Interstitial Pt in α-quartz SiO2 in P3221 (charge -1, spin 1/2, about C1 symmetry, nucleus: Pt with 1 Si at 2.20 Å and 2 O at 2.34 to 2.35 Å, part of the defect and with the most spin) was studied in PBEsol on HSE06 geometries (remark: transition-metal guests' couplings missed their lab check; this charge is never the stable one; much of the isotropic part may be the PAW potential's error; the orbital term is left out, and may be large), where its ¹⁹⁵Pt isotropic hyperfine constant equals 14611 MHz.

Pt on Si's site next to interstitial O in diamond cubic Si in Fd-3m (charge +1, spin 1/2, about Cs symmetry, nucleus: Pt with 4 Si at 2.33 to 2.37 Å, part of the defect and with the most spin) was studied in PBEsol on HSE06 geometries (remark: transition-metal guests' couplings missed their lab check; probably depends on the cell's size; much of the isotropic part may be the PAW potential's error; the orbital term is left out, and may be large), where its ¹⁹⁵Pt isotropic hyperfine constant equals -102 MHz.

A Pt-for-Si substitution in beta-silicon nitride (charge -3, spin 1/2, about C1 symmetry, nucleus: Pt with 4 N at 2.00 to 2.28 Å and 1 Si at 2.30 Å, part of the defect and with the most spin) was studied in HSE06 (remark: transition-metal guests' couplings missed their lab check; much of the isotropic part may be the PAW potential's error; the orbital term is left out, and may be large), where its ¹⁹⁵Pt isotropic hyperfine constant equals 2138 MHz.

Within HSE06, a Pt-for-Zn substitution in zinc oxide (charge +1, spin 1/2, about Cs symmetry, nucleus: Pt with 5 O at 2.03 to 2.21 Å, part of the defect and with the most spin) (remark: transition-metal guests' couplings missed their lab check; much of the isotropic part may be the PAW potential's error; the orbital term is left out, and may be large) is found to have a ¹⁹⁵Pt isotropic hyperfine constant of 1140 MHz.